Q: What does r2SCAN meta-GGA give for okayamalite (Ca2SiB2O7) (600 K)?
A: The frequency below which heat is carried (50%) is 105 cm-1 and the frequency below which heat is carried (90%) is 329 cm-1.

Q: What does r2SCAN meta-GGA give for cubic OsSr2H6 (Fm-3m) (300 K)?
A: The frequency below which heat is carried (50%) is 75 cm-1 and the frequency below which heat is carried (90%) is 126 cm-1.

Q: What does r²SCAN+U give for monoclinic FeMn2BaSi2O9 (C2) (300 K)?
A: The frequency below which heat is carried (50%) is 67 cm-1 and the frequency below which heat is carried (90%) is 479 cm-1.

Q: What does r²SCAN+U give for rhombohedral NiCaF6 (R-3) (300 K)?
A: The frequency below which heat is carried (50%) is 43 cm-1 and the frequency below which heat is carried (90%) is 235 cm-1.

Task: estimate the r2SCAN meta-GGA result for orthorhombic ZrCrAgS4 (Imma) (600 K).
Answer: frequency below which heat is carried (50%) 40 cm-1 and frequency below which heat is carried (90%) 161 cm-1

Q: What does r²SCAN+rVV10 give for hexagonal ordered W0.75Mo0.25Se2 (P-6m2) (600 K)?
A: The frequency below which heat is carried (50%) is 69 cm-1 and the frequency below which heat is carried (90%) is 113 cm-1.

Task: estimate the r2SCAN meta-GGA result for BaLa2PdO5 (P4/mbm) (at 600 K).
Answer: frequency below which heat is carried (50%) 68 cm-1 and frequency below which heat is carried (90%) 358 cm-1

Task: estimate the r2SCAN meta-GGA result for rhombohedral ScCuO2 (600 K).
Answer: frequency below which heat is carried (50%) 75 cm-1 and frequency below which heat is carried (90%) 277 cm-1